Compound & Symmetry & Case & Method & Remark & Result \\
\hline
CuSe & No. 216 & - & PET-OMat-S (machine-learned potential) & doubtful: it includes the strain energy of another functional's geometry & energy relative to the P63/mmc structure -8.39 meV/atom \\
MgLuIn3Tl3 & No. 115 & - & PET-OMat-S (machine-learned potential) & - & volume 26.2 Å³/atom \\
Sr3Fe2O5Br2 & No. 139 & +1.5% biaxial strain in the (001) plane & HSE06 & not the ground state & magnetic moment 0.83 μB/atom \\
PbCl2 & - & 2D form & SCAN & - & calculated smallest direct gap 4.002 eV \\
ordered Ge0.5Si0.5O2 & No. 109 & - & SCAN & - & calculated smallest direct gap 3.295 eV \\
GeBi3SbS7 & P3m1 & -1% biaxial strain in the (0001) plane & WC & - & hole mass (harmonic mean over directions) 0.400 m_e \\
Pb2SnTiO6 & No. 25 & -1.6% biaxial strain in the (001) plane & PBE & - & electron effective mass 0.81 m_e \\
In4PbTe3 & I4/mcm & - & PBE0 & doubtful: the k-points may have missed a band edge, or a crossing of bands & calculated band gap 0.63 eV \\
ordered Sn0.1Si0.4Ge0.5 & No. 44 & - & MACE-MPA-0 (machine-learned potential) & - & bulk modulus 68 GPa \\
Pb6SnSe7 & No. 148 & - & SevenNet-0 (machine-learned potential) & - & shear modulus (Hill average) 18.13 GPa; Young's modulus (Hill average) 47.48 GPa; elastic constant C11 64.99 GPa; elastic constant C12 24.30 GPa; elastic constant C13 35.16 GPa; elastic constant C33 54.25 GPa \\
BaPbTiSnO6 & No. 216 & +2.4% uniaxial strain along [001], other dimensions held & mBJ & - & calculated band gap 2.92 eV \\
In2GaP3 & Imm2 & - & LDA & - & volume 23.0 Å³/atom \\